crystal, symmetry, system, method, remark, result, experimental value
stannite Cu2ZnGeS4, I-42m, "Co substituting for Cu, 1 in 10", HSE06, doubtful, calculated largest energy gap near the Fermi level 0.928 eV, "undoped Cu2ZnGeS4 (stannite, I-42m): band gap 2.25 eV (300 K, direct)"
Li12Cu3Se2Br13, "Cm, #8", dopants on mutually distant sites, GGA-PBEsol, "doubtful: the moment doesn't fit the electron count, so bands are partly filled on this k-mesh", calculated largest energy gap near the Fermi level 2.177 eV; calculated highest occupied to lowest unoccupied eigenvalue gap 0.000 eV, -
rubidium tetracyanoborate (RbBC4N4), "I41/a, #88", "Si at the B position, site fraction 1/4", DD-r2SCANH, -, calculated largest energy gap near the Fermi level 4.816 eV; calculated highest occupied to lowest unoccupied eigenvalue gap 4.191 eV; net spin magnetic moment per cell 1 μ_B; largest on-site spin moment 0.143 μ_B, -
ordered Mg0.2Cd0.8Se, "I-4, #82", -, HISS, -, calculated largest energy gap near the Fermi level 2.318 eV; calculated highest occupied to lowest unoccupied eigenvalue gap 2.318 eV, -